With r2SCAN+rVV10, we obtain for the reaction O-As(NMe2)2* + H2O → O-As(NMe2)(OH)* + HNMe2 (co-reactant's ligand exchange; following O-H* + As(NMe2)3 → O-As(NMe2)2* + HNMe2; the grafted As is bonded to one O of the surface) on α-cristobalite SiO2(101) with 4.9 single silanols per nm² (1.63 nm² cell) (remark: this method missed its lab check on barriers) an intrinsic activation energy (adsorbed state to transition state) of 1.00 eV, a ΔETS (vs. separated reactants) of 0.20 eV and a reverse barrier from the adsorbed products of 0.02 eV.